First-principles data

H-covered 4H-SiC(11-20), neutral B atom on Si's site, 1.07 nm² cell | RPBE//r²SCAN+rVV10 (remark: r2SCAN+rVV10 missed its lab check; may include the trapping of the dopant's carrier) | segregation energy from the fifth atomic layer to the top atomic layer (negative if favourable) -0.61 eV | third-atomic-layer segregation energy referenced to the fifth atomic layer (negative if exothermic) 0.02 eV | segregation energy from the fifth atomic layer to the fourth atomic layer (negative if favourable) -0.01 eV | segregation energy from the fifth atomic layer to the top atomic layer, with that site's H gone to the gas as ½ H2 (negative if favourable) -1.99 eV
bare AlN(11-20), neutral Si atom on Al's site, A_cell = 1.07 nm² | rev-vdW-DF2//r²SCAN+rVV10 (remark: r2SCAN+rVV10 missed its lab check; the reference has a trapped carrier, so it depends on that one's depth) | segregation energy from the fifth atomic layer to the top atomic layer (negative if favourable) -1.33 eV | segregation energy from the fifth atomic layer to the second atomic layer (negative if favourable) -0.74 eV | segregation energy from the fifth atomic layer to the third atomic layer (negative if favourable) -0.44 eV